Within optPBE-vdW, rhombohedral Co$_4$P$_4$Se$_3$S (space group R3, rhombohedral) (remark: doubtful) is found to have a mean electron mass of 5.32 electron masses.

Within mBJ, LuSb2O4Cl (space group No. 123) is found to have a mean electron mass of 0.33 electron masses.

Within DFT (LDA), monoclinic AsSI (space group C2/m, monoclinic) is found to have a mean electron mass of 0.19 electron masses.

Within BEEF-vdW, Mg2PbSiAs4 (space group I-4) is found to have a mean electron mass of 0.06 electron masses.

rhombohedral Na$_2$PbCdCl$_6$ (space group R3, rhombohedral) was studied in DFT-PBEsol, where its mean electron mass equals 0.81 electron masses.

Ge4S2SeTe (space group Cm) was studied in LDA (VWN) (remark: doubtful: the gap is so narrow that the bands may be inverted), where its mean electron mass equals 0.13 electron masses.

Within EV93, Y3NO3 (space group R-3m) is found to have a mean electron mass of 0.63 electron masses.

Within mBEEF, TiSiO4 (space group I-4) (remark: doubtful) is found to have a mean electron mass of 3.49 electron masses.

Within DFT-PBEsol, Al4SiO8 (space group C2/m) is found to have a mean electron mass of 0.40 electron masses.

cubic LaRhTe (space group F-43m, cubic) was studied in DFT-HSE06, where its mean electron mass equals 0.31 electron masses.

rhombohedral RaPdBr$_6$ (space group R-3m, rhombohedral) was studied in DFT-r2SCAN (remark: doubtful), where its mean electron mass equals 0.33 electron masses.

Within rev-vdW-DF2, orthorhombic LiGaSeS (space group I2$_1$2$_1$2$_1$, orthorhombic) is found to have a mean electron mass of 0.27 electron masses.

Within mBJ, tetragonal LuScTa$_2$O$_8$ (space group I-4m2, tetragonal) is found to have a mean electron mass of 1.56 electron masses.

Within DFT-HSE06, triclinic GePb$_2$Si$_2$C$_4$Sn (space group P1, triclinic) is found to have a mean electron mass of 0.31 electron masses.

CsRbAu2Br2F4 (space group Cm) was studied in DFT-r2SCAN (remark: doubtful: it relaxed to a cell whose proportions differ from the given one's by over 8%), where its mean electron mass equals 7.86 electron masses.

Within r2SCAN+D3(BJ), monoclinic TiGeN$_2$O (space group Cc, monoclinic) is found to have a mean electron mass of 2.15 electron masses.

NaMg2InSe3S (space group Cm) was studied in DFT-PBEsol, where its mean electron mass equals 0.21 electron masses.

Within vdW-DF, half-Heusler TiRhSb (space group F-43m) is found to have a mean electron mass of 0.68 electron masses.

Within r2SCAN+SOC, MgBeHg2Te4 (space group I-42m) is found to have a mean electron mass of 0.09 electron masses.

cubic CdThF$_6$ (space group Fm-3m, cubic) was studied in DFT-r2SCAN, where its mean electron mass equals 0.73 electron masses.

hexagonal AuRhO$_2$ (space group P6$_3$/mmc, hexagonal) was studied in LDA+U, where its mean electron mass equals 0.53 electron masses.

Within DFT-r2SCAN, monoclinic Pb$_4$Sn$_2$S$_2$TeSe$_3$ (space group C2, monoclinic) (remark: doubtful) is found to have a mean electron mass of 0.14 electron masses.

Within rVV10, ZnPSeS2 (space group P-1) is found to have a mean electron mass of 0.22 electron masses.

Within DFT-r2SCAN, tetragonal InGa$_2$Al$_2$N$_5$ (space group I-4m2, tetragonal) is found to have a mean electron mass of 0.22 electron masses.